Calculated properties

Calculations on orthorhombic FeRu$_4$CoAl$_6$ (space group Amm2) with rev-vdW-DF2 (remark: not the ground state) yield a DOS near E$_F$ (about ±0.4 eV) of 0.714 states/eV per atom, a spin polarization near the Fermi level of -33.76 % and a maximum atom-resolved spin moment of 1.612 μB.
With r2SCAN meta-GGA, we obtain for tetragonal Ni$_9$AlSn$_2$ (space group P4/mmm) a DOS near E$_F$ (about ±0.4 eV) of 0.861 states/eV per atom.
With DFT (PBEsol), we obtain for MgNi2O5 (space group Cmcm) (spins ferromagnetic) a DOS near E$_F$ (about ±0.4 eV) of 0.587 states/eV per atom, a spin polarization near the Fermi level of -23.50 % and a maximum atom-resolved spin moment of 0.595 μB.
With GFN1-xTB (tight binding), we obtain for trigonal TiNb$_3$S$_8$ (space group P-3m1) (remark: doubtful: it relaxed to a cell whose proportions differ from the given one's by over 8%) a DOS near E$_F$ (about ±0.4 eV) of 1.008 states/eV per atom.
Calculations on trigonal ordered TiSe$_{0.5}$S$_{0.5}$ (space group P-3m1) with r2SCAN meta-GGA yield a DOS near E$_F$ (about ±0.4 eV) of 0.662 states/eV per atom.
Calculations on BeHgGe2As4 (space group Fmm2) with DFT (PBEsol) yield a DOS near E$_F$ (about ±0.4 eV) of 0.114 states/eV per atom.
With AM05, we obtain for orthorhombic Pd$_{10}$Au$_2$In$_3$Bi (space group Pmmm) a DOS near E$_F$ (about ±0.4 eV) of 0.338 states/eV per atom.
With HSE06 hybrid DFT, we obtain for orthorhombic Au$_7$AgCoSn$_3$ (space group Imm2) (remark: doubtful) a DOS near E$_F$ (about ±0.4 eV) of 0.274 states/eV per atom and a spin polarization near the Fermi level of -9.21 %.
With optB88-vdW, we obtain for orthorhombic MnFePtPd (space group Imm2) a DOS near E$_F$ (about ±0.4 eV) of 1.199 states/eV per atom and a maximum atom-resolved spin moment of 3.303 μB.
Calculations on trigonal PdAgB$_2$F$_8$ (space group P-3m1) with r2SCAN meta-GGA yield a DOS near E$_F$ (about ±0.4 eV) of 0.517 states/eV per atom.
Calculations on SnSTe (space group F-43m) (on the lattice of ReSTe) with r2SCAN meta-GGA yield a DOS near E$_F$ (about ±0.4 eV) of 0.266 states/eV per atom.
Calculations on Ta5VRhNi (space group P1) with optPBE-vdW yield a DOS near E$_F$ (about ±0.4 eV) of 0.890 states/eV per atom.
With DFT (PBEsol), we obtain for Th3P4-type La$_3$Te$_4$ (-2% strain applied along the [110] axis) a DOS near E$_F$ (about ±0.4 eV) of 0.718 states/eV per atom, a strain energy E$_s$ of 3.021 meV per atom and a longitudinal stress in uniaxial tension (+) or compression (−) of -1.603 GPa.
With HSEsol, we obtain for monoclinic ordered MgPt$_5$As$_{1.5}$P$_{0.5}$ (space group C2) (with the lattice vectors of Mg$_2$Ni$_{10}$As$_3$P) a DOS near E$_F$ (about ±0.4 eV) of 0.262 states/eV per atom.
Calculations on orthorhombic TaNb$_2$Si$_6$ (space group I2$_1$2$_1$2$_1$) (I212121 site ordering, fraction of unlike pairs = 33%) with r2SCAN+rVV10 yield a DOS near E$_F$ (about ±0.4 eV) of 0.296 states/eV per atom and an energy relative to the ordered C222 structure of 0.090 meV per atom.
Calculations on Ge3Sc2Se3Te3 (space group R3m) (+3.6% biaxial strain in the (0001) plane) with TM yield a DOS near E$_F$ (about ±0.4 eV) of 0.279 states/eV per atom.
With r2SCAN meta-GGA, we obtain for tetragonal ScMn$_2$Al$_5$ (space group I4/mmm) (+0.8% equibiaxial strain in (001)) a DOS near E$_F$ (about ±0.4 eV) of 0.390 states/eV per atom, a maximum atom-resolved spin moment of 3.181 μB, a strain energy E$_s$ of 1.086 meV per atom and an average in-plane stress (σ$_{xx}$ + σ$_{yy}$)/2 (tensile > 0) of 1.387 GPa.
With HSE06 hybrid DFT, we obtain for Sn5Pb4Si3 (space group P3m1) (at 0.5 GPa) a DOS near E$_F$ (about ±0.4 eV) of 0.128 states/eV per atom.
With DFT (PBEsol), we obtain for tetragonal Sr$_2$Cu$_2$BiSb (space group P-4m2) a DOS near E$_F$ (about ±0.4 eV) of 0.075 states/eV per atom, a G$_H$ of 19.63 GPa, an aggregate Young's modulus Y (VRH) of 52.10 GPa, an elastic constant C$_{11}$ of 76.71 GPa, an elastic constant C$_{12}$ of 53.17 GPa and an elastic constant C$_{13}$ of 20.72 GPa.
Calculations on monoclinic Mn$_2$CN$_2$O$_2$ (space group C2/m) with DFT-LDA yield a DOS near E$_F$ (about ±0.4 eV) of 0.454 states/eV per atom and a maximum atom-resolved spin moment of 3.040 μB.
With r2SCAN meta-GGA, we obtain for orthorhombic Nb$_2$WVSe$_8$ (space group Cmmm) a DOS near E$_F$ (about ±0.4 eV) of 0.602 states/eV per atom and a spin polarization near the Fermi level of 5.88 %.
With DFT (PBEsol), we obtain for Cr2CN (space group Ama2) a DOS near E$_F$ (about ±0.4 eV) of 0.504 states/eV per atom and an energy relative to the ordered P-6m2 structure of 8.654 meV per atom.
Calculations on hexagonal Ti$_4$SiC$_3$ (space group P6$_3$/mmc) with r2SCAN meta-GGA yield a DOS near E$_F$ (about ±0.4 eV) of 0.265 states/eV per atom.
Calculations on trigonal Pb$_5$SnS$_5$Te (space group P3m1) (-1.5% equibiaxial strain in (0001)) with rev-vdW-DF2 yield a DOS near E$_F$ (about ±0.4 eV) of 0.075 states/eV per atom, a strain energy E$_s$ of 2.813 meV per atom and an average in-plane stress (σ$_{xx}$ + σ$_{yy}$)/2 (tensile > 0) of -1.012 GPa.
Calculations on trigonal Ta$_2$CrGe$_3$C$_6$ (space group P3m1) (with the lattice vectors of Ta$_2$TiGe$_3$C$_6$) with r2SCAN meta-GGA yield a DOS near E$_F$ (about ±0.4 eV) of 0.257 states/eV per atom, a spin polarization near the Fermi level of 2.34 %, a G$_H$ of 94.20 GPa, an aggregate Young's modulus Y (VRH) of 237.7 GPa, an elastic constant C$_{11}$ of 336.3 GPa and an elastic constant C$_{12}$ of 90.91 GPa.
Calculations on monoclinic Ag$_3$SbO$_4$ (space group C2/c) (with the lattice vectors of Ag$_3$AsO$_4$) with DFT (PBEsol) yield a DOS near E$_F$ (about ±0.4 eV) of 0.265 states/eV per atom.
Calculations on hexagonal chromium titanium aluminium carbide (space group P6$_3$/mmc) (+2% strain applied along the [0001] axis) with rVV10 yield a DOS near E$_F$ (about ±0.4 eV) of 0.691 states/eV per atom, a spin polarization near the Fermi level of 11.97 % and a maximum atom-resolved spin moment of 0.616 μB.
Calculations on Fe5Sn2Si (space group Cmmm) (+3% uniaxial strain along [010], other dimensions held) with r2SCAN meta-GGA (remark: not the ground state; doubtful: it relaxed to a cell whose proportions differ from the given one's by over 8%) yield a DOS near E$_F$ (about ±0.4 eV) of 0.724 states/eV per atom, a spin polarization near the Fermi level of -33.89 %, a maximum atom-resolved spin moment of 2.901 μB, a strain energy E$_s$ of 5.106 meV per atom and a longitudinal stress in uniaxial tension (+) or compression (−) of 3.593 GPa.
Calculations on monoclinic Zr$_2$SnTiTe$_8$ (space group C2/m) (+3% equibiaxial strain in (001)) with v2-sregTM yield a DOS near E$_F$ (about ±0.4 eV) of 0.439 states/eV per atom.
Calculations on cubic Ni$_2$GeS$_4$ (space group Fd-3m) (+3% equibiaxial strain in (001)) with vdW-DF3-opt1 yield a DOS near E$_F$ (about ±0.4 eV) of 0.663 states/eV per atom and an average in-plane stress (σ$_{xx}$ + σ$_{yy}$)/2 (tensile > 0) of 1.691 GPa.
Calculations on orthorhombic MnFe$_8$Ni$_3$ (space group Pmmm) with HSE06 hybrid DFT yield a DOS near E$_F$ (about ±0.4 eV) of 0.243 states/eV per atom, a spin polarization near the Fermi level of -1.72 % and a maximum atom-resolved spin moment of 4.022 μB.
Calculations on tetragonal BaSb$_4$O$_6$ (space group P4/mmm) (with the lattice vectors of BaV$_4$O$_6$) with revTPSS yield a DOS near E$_F$ (about ±0.4 eV) of 0.182 states/eV per atom.